compound & symmetry & case & functional & relative change in volume ΔV/V$_0$ [%] \\
\hline
Li2TaNbO6 & R-3 & at 9 GPa & PBE & -5.459 \\